DFT results

glassy arsenic-selenium (35 at.% As and 65 at.% Se) was studied in r²SCAN with HSE06's shift (remark: a learned potential made the glass), where its index of refraction at 1550 nm equals 2.835.
Within r²SCAN with HSE06's shift, glassy gallium-germanium-arsenic-selenium (18 at.% Ga, 25 at.% Ge, 27 at.% As and 30 at.% Se) (remark: a learned potential made the glass) is found to have an index of refraction at 1550 nm of 3.951.
Within r²SCAN with HSE06's shift, glassy germanium-selenium (16 at.% Ge and 84 at.% Se) (remark: a learned potential made the glass) is found to have an index of refraction at 1550 nm of 2.533.
Within r²SCAN with HSE06's shift, glassy germanium-arsenic-selenium-sulfur (24 at.% Ge, 23 at.% As, 25 at.% Se and 28 at.% S) (remark: a learned potential made the glass) is found to have an index of refraction at 1550 nm of 2.599.
Within r²SCAN with HSE06's shift, glassy germanium-antimony-tellurium-selenium (11 at.% Ge, 9 at.% Sb, 56 at.% Te and 24 at.% Se) (remark: a learned potential made the glass) is found to have an index of refraction at 1550 nm of 4.105.
Within r²SCAN with HSE06's shift, amorphous Ge32As11Se33Te24 (remark: a learned potential made the glass) is found to have an index of refraction at 1550 nm of 3.530.
Within r²SCAN with HSE06's shift, glassy antimony-tellurium-selenium (36 at.% Sb, 42 at.% Te and 22 at.% Se) (remark: a learned potential made the glass) is found to have an index of refraction at 1550 nm of 4.487.
Within r²SCAN with HSE06's shift, glassy germanium-tellurium-selenium (22 at.% Ge, 55 at.% Te and 23 at.% Se) (remark: a learned potential made the glass) is found to have an index of refraction at 1550 nm of 3.642.